Calculated properties

When Ag$_{2}$AuSbS$_{4}$ (Pmn2$_{1}$, orthorhombic) is calculated with r2SCAN, the VB1–VB2 splitting is 0.00 eV.
We ran r2SCAN on BiSnF$_{7}$ (P2$_{1}$/c, monoclinic) and found that its VB1–VB2 splitting is 0.19 eV.
We ran r2SCAN on Hg$_{9}$(AsO$_{4}$)$_{4}$ (R3c, rhombohedral) and found that its VB1–VB2 splitting is 0.00 eV.
When K2Ca4USi4O16 (P-1) is calculated with r2SCAN, the VB1–VB2 splitting is 0.14 eV.
When C$_{8}$H$_{7}$NO$_{2}$S (P2$_{1}$/c, monoclinic) is calculated with r²SCAN+rVV10, the VB1–VB2 splitting is 0.00 eV.
We ran r2SCAN on Na$_{2}$SiN$_{2}$ (Pbcn, orthorhombic) and found that its VB1–VB2 splitting is 0.00 eV.
We ran r²SCAN+rVV10 on Rb2Ag2ThS4 (C2/m) and found that its VB1–VB2 splitting is 0.42 eV.
When Ca$_{3}$Be$_{6}$(B$_{3}$O$_{10}$)(BO$_{3}$)$_{2}$F (P6$_{3}$/m, hexagonal) is calculated with r2SCAN, the VB1–VB2 splitting is 0.41 eV.
We ran r²SCAN+rVV10 on RbLi2TeCl (I4mm) and found that its VB1–VB2 splitting is 0.49 eV.
We ran r2SCAN on KLaZrO$_{4}$ (P-42$_{1}$m, tetragonal) and found that its VB1–VB2 splitting is 0.00 eV.
We ran r2SCAN on Ag$_{3}$Mo$_{3}$O$_{9}$(AsO$_{4}$) (P-1, triclinic) and found that its VB1–VB2 splitting is 0.00 eV.
When HgSc2S4 (Fd-3m) is calculated with r2SCAN, the VB1–VB2 splitting is 0.00 eV.
When Ruddlesden-Popper Ca$_{3}$Ti$_{2}$O$_{7}$ is calculated with r2SCAN, the VB1–VB2 splitting is 0.00 eV.
We ran r2SCAN on Na2ZnS2 (P21/c) and found that its VB1–VB2 splitting is 0.00 eV.
We ran r2SCAN on Y$_{2}$SiO$_{4}$S (Pbcm, orthorhombic) and found that its VB1–VB2 splitting is 0.00 eV.
We ran r2SCAN on AcReO$_{4}$F$_{2}$ (P1, triclinic) and found that its VB1–VB2 splitting is 0.07 eV.
When CsPH$_{2}$ (Imm2, orthorhombic) is calculated with r²SCAN+rVV10, the VB1–VB2 splitting is 2.54 eV.
We ran r²SCAN+rVV10 on C$_{16}$H$_{13}$NO$_{3}$S$_{2}$ (P2$_{1}$, monoclinic) and found that its VB1–VB2 splitting is 0.00 eV.
We ran r2SCAN on Ac$_{2}$BrF$_{5}$ (Immm, orthorhombic) and found that its VB1–VB2 splitting is 0.08 eV.
We ran r²SCAN+rVV10 on C$_{7}$H$_{5}$NdO$_{7}$S (P-1, triclinic) and found that its VB1–VB2 splitting is 0.17 eV.
We ran r2SCAN on K$_{2}$PbO$_{3}$ (Cmc2$_{1}$, orthorhombic) and found that its VB1–VB2 splitting is 0.02 eV.
When CsRbSnSe$_{3}$ (C2/m, monoclinic) is calculated with r²SCAN+rVV10, the VB1–VB2 splitting is 0.00 eV.
We ran r²SCAN+rVV10 on Se2O5 (P21/c) and found that its VB1–VB2 splitting is 0.00 eV.
We ran r²SCAN+rVV10 on Cs$_{3}$Pr$_{2}$PmS$_{6}$ (C2/m, monoclinic) and found that its VB1–VB2 splitting is 0.00 eV.
When AgBiS2 (R-3m) is calculated with r2SCAN, the VB1–VB2 splitting is 0.59 eV.
We ran r²SCAN+rVV10 on CsAg$_{3}$SeS (P3m1, trigonal) and found that its VB1–VB2 splitting is 0.00 eV.
We ran r2SCAN on Ta$_{4}$Pt$_{5}$Sn$_{5}$ (I-4, tetragonal) and found that its VB1–VB2 splitting is 0.14 eV.
We ran r2SCAN on ZnInGaSeS3 (P1) and found that its VB1–VB2 splitting is 0.01 eV.
When C$_{9}$H$_{8}$N$_{2}$O$_{6}$ (P-1, triclinic) is calculated with r²SCAN+rVV10, the VB1–VB2 splitting is 0.12 eV.
We ran r²SCAN+rVV10 on C14H4N4O2S2 (P21/c) and found that its VB1–VB2 splitting is 0.00 eV.
When K$_{2}$GeSe$_{3}$ (C2/m, monoclinic) is calculated with r²SCAN+rVV10, the VB1–VB2 splitting is 0.00 eV.
When AgMgRhF6 (P-31c) is calculated with r2SCAN, the VB1–VB2 splitting is 0.00 eV.